With VASP (PBEsol with hybrid band edges), we obtain for aluminum-doped 4H-SiC with a doping concentration of 10^20.7 cm⁻³, annealed at 1200 °C after growth at 2200 °C, an anion share of 0.5 and a hydrogen pressure of 10^−1 bar (remark: hydrogen from H2 or its compound with the anion, whichever gives it the lower chemical potential) a log10 of the holes per cm³ of 18.03, a log10 of the solubility per cm³ of 20.27 and a supersaturation of 0.329 eV.
With our DFT code (r2SCAN), we obtain for B-doped Si with a doping level of 10^19.63 cm⁻³ and a growth temperature of 900 °C a log10 of the holes per cm³ of 19.63 and a supersaturation of 0.00238 eV.
Calculations on GaAs doped to 10^20.45 cm⁻³ with zinc and grown at 900 °C with the anion chemical potential a fraction 0.65 of the way from the anion-poor to the anion-rich limit with our DFT code (r2SCAN) yield a log10 of the holes per cm³ of 20.45, a log10 of the solubility per cm³ of 20.73 and a supersaturation of -0.193 eV.
With HSE06 defect energies with mass action, we obtain for MoS2 with 5% WS2, doped with 10^20.6 cm⁻³ Ta, grown at 900 °C with anion share 0.85 and 10^−4 bar of hydrogen, annealed at 675 °C (remark: hydrogen from H2 or its compound with the anion, whichever gives it the lower chemical potential) a log10 of the holes per cm³ of 20.60, a log10 of the solubility per cm³ of 20.64 and a supersaturation of -0.0267 eV.
With HSE (33% exact exchange) defect energies in mass action, we obtain for GaP doped to 10^19.3 cm⁻³ with beryllium and grown at 1000 °C with the anion chemical potential a fraction 0.5 of the way from the anion-poor to the anion-rich limit a log10 of the holes per cm³ of 19.25.
With VASP (PBEsol), we obtain for AlAs with 36% GaAs, doped with 10^19.5 cm⁻³ Be, grown at 900 °C with anion share 0.65 and 10^−0.5 bar of hydrogen, annealed at 575 °C a log10 of the holes per cm³ of 19.50, an acceptor level of 0.0443 eV, a log10 of the compensating charge per cm³ of 15.18, a log10 of the solubility per cm³ of 20.52 and a supersaturation of -0.493 eV.
Calculations on ZnTe doped to 10^17.9 cm⁻³ with arsenic and grown at 1000 °C with the anion chemical potential a fraction 0.28 of the way from the anion-poor to the anion-rich limit with VASP (PBEsol) yield a log10 of the holes per cm³ of 18.60, a log10 of the compensating charge per cm³ of 14.24, a log10 of the solubility per cm³ of 20.44 and a supersaturation of -1.11 eV.
With VASP (PBEsol with hybrid band edges), we obtain for diamond (C), doped with 10^20.4 cm⁻³ B, grown at 1700 °C with 10^−3 bar of hydrogen, annealed at 575 °C (remark: hydrogen from H2 or its compound with the anion, whichever gives it the lower chemical potential) a log10 of the holes per cm³ of 19.18, a log10 of the solubility per cm³ of 19.76 and a supersaturation of 0.491 eV.
Calculations on c-BN:Be ([Be] = 10^18.75 cm⁻³, growth temperature 1700 °C, anion share 1) with VASP (PBEsol with hybrid band edges) yield a log10 of the holes per cm³ of 16.38, a log10 of the compensating charge per cm³ of 14.16 and a supersaturation of 0.170 eV.
Calculations on a 4H-SiC sample with 10^20.2 aluminum impurity atoms per cubic centimeter, grown at an anion share of 0.8 and a temperature of 2200 °C with our DFT code (r2SCAN) yield a log10 of the holes per cm³ of 19.77, a log10 of the solubility per cm³ of 20.62 and a supersaturation of -0.451 eV.
With VASP (PBEsol with hybrid band edges), we obtain for gallium-doped silicon with a dopant concentration of 10^20.25 cm⁻³, grown at 1200 °C under a hydrogen partial pressure of 10^0 bar and subsequently annealed at 725 °C a log10 of the holes per cm³ of 20.25, an acceptor level of 0.0431 eV and a supersaturation of 0.125 eV.
With HSE (25% exact exchange in Si, 33% in Ge) defect energies with mass action, we obtain for Si with 30% Ge, doped with 10^18.65 cm⁻³ B, grown at 900 °C with 10^−1.5 bar of hydrogen, annealed at 725 °C a log10 of the holes per cm³ of 18.65 and a supersaturation of -0.0362 eV.
With VASP (PBEsol), we obtain for tantalum-doped WS2 with a dopant concentration of 10^20.5 cm⁻³, annealed at 425 °C after growth at 950 °C, an anion share of 0.7 and a hydrogen partial pressure of 10^−3.5 bar (remark: hydrogen from H2 or its compound with the anion, whichever gives it the lower chemical potential) a log10 of the holes per cm³ of 20.50 and a supersaturation of -0.288 eV.
With VASP (PBEsol), we obtain for CuGaSe2, doped with 10^16 cm⁻³ Li and 10^20.7 cm⁻³ Ag, grown at 600 °C with anion share 1 and copper share 0.8 and 10^−2 bar of hydrogen, annealed at 400 °C a log10 of the holes per cm³ of 20.93, an acceptor level of 0.0408 eV and a log10 of the compensating charge per cm³ of 19.26.
With HSE (33% exact exchange) defect energies in mass action, we obtain for SnSe, doped with 10^18.3 cm⁻³ Na, grown at 300 °C with anion share 1 a log10 of the holes per cm³ of 18.34 and a supersaturation of -0.101 eV.
With our DFT code (r2SCAN), we obtain for BAs, doped with 10^19.75 cm⁻³ Be, grown at 800 °C with anion share 1 a log10 of the holes per cm³ of 19.75 and a supersaturation of 0.208 eV.
With HSE (33% exact exchange) defect energies in mass action, we obtain for ZnTe:Li,S with 45% CdTe ([Li] = 10^20.7 cm⁻³, [S] = 10^19.5 cm⁻³, growth temperature 1000 °C, anion share 1) a log10 of the holes per cm³ of 19.57, a log10 of the compensating charge per cm³ of 19.94, a log10 of the solubility per cm³ of 20.80 and a supersaturation of -0.0167 eV.
With VASP (PBEsol with hybrid band edges), we obtain for WSe2, doped with 10^19 cm⁻³ Nb, grown at 740 °C with anion share 0.7 a log10 of the holes per cm³ of 18.17, an acceptor level of 0.139 eV, a log10 of the solubility per cm³ of 20.51 and a supersaturation of -0.687 eV.
Calculations on silicon grown at 1200 °C under a hydrogen partial pressure of 10^0 bar with gallium and tin concentrations of 10^20.35 and 10^20 cm⁻³ respectively with VASP (PBEsol with hybrid band edges) yield a log10 of the holes per cm³ of 20.35, an acceptor level of 0.0431 eV, a log10 of the solubility per cm³ of 20.04 and a supersaturation of 0.187 eV.
With our DFT code (r2SCAN), we obtain for a solid solution of 25 mol% ZnS in ZnSe, Li-doped at a level of 10^15.3 cm⁻³, grown under hydrogen (10^−1 bar, 1000 °C, anion share 1) and thermally annealed at 500 °C (remark: hydrogen from H2 or its compound with the anion, whichever gives it the lower chemical potential) a log10 of the holes per cm³ of 17.81, a log10 of the compensating charge per cm³ of 14.56 and a supersaturation of -1.74 eV.
Calculations on BP doped to 10^18.25 cm⁻³ with beryllium and grown at 1100 °C with the anion chemical potential a fraction 1 of the way from the anion-poor to the anion-rich limit with VASP (PBEsol with hybrid band edges) yield a log10 of the holes per cm³ of 18.00, an acceptor level of 0.0792 eV, a log10 of the compensating charge per cm³ of 15.87 and a supersaturation of -0.0179 eV.
With HSE06 defect energies in mass action, we obtain for MoS2 doped to 10^17.6 cm⁻³ with niobium and grown at 700 °C with the anion chemical potential a fraction 0.6 of the way from the anion-poor to the anion-rich limit a log10 of the holes per cm³ of 16.87 and a supersaturation of -0.988 eV.
Calculations on CuI, doped with 10^18.5 cm⁻³ Li, grown at 350 °C with anion share 0.6 with VASP (PBEsol with hybrid band edges) yield a log10 of the holes per cm³ of 18.92, an acceptor level of 0.150 eV, a log10 of the solubility per cm³ of 21.44 and a supersaturation of -0.363 eV.
Calculations on GaP:Be (41% GaAs, [Be] = 10^19.12 cm⁻³, growth temperature 920 °C, anion share 0.55) with VASP (PBEsol with hybrid band edges) yield a log10 of the holes per cm³ of 19.12, an acceptor level of 0.0314 eV and a supersaturation of -0.275 eV.